First-principles data

| compound | space group | system | functional | remark | result |
|---|---|---|---|---|---|
| (110)-oriented skutterudite CeRu4P12 surface | - | 2 P termination above Ru2P2 | r2SCAN meta-GGA | - | work function 4.82 eV |
| Ba2Mg(BO3)2 | R-3m | Dy substituting for Ba (Dy_{Ba}) | HSE06 hybrid DFT | 4f levels left out | transition level above valence band (+1/0) 4.53 eV; transition level below conduction band (+1/0) 2.08 eV; transition level above valence band (0/-1) 5.40 eV; transition level below conduction band (0/-1) 1.21 eV; transition level above valence band (-1/-2) 6.30 eV; transition level below conduction band (-1/-2) 0.31 eV |
| Bi4In2S9 | P-3c1 | interstitial Bi | r2SCAN+rVV10 with HSE06 band edges | further charges may be stable | transition level above valence band (+3/+1) 1.05 eV; transition level below conduction band (+3/+1) 0.21 eV |
| corundum Al2O3 | - | N_{i} migration, q=+3 | r2SCAN meta-GGA | r2SCAN's barrier changed by +0.36 eV from the smaller supercell to the larger, so it may not be converged in the cell's size | migration barrier (in all three dimensions) 3.13 eV |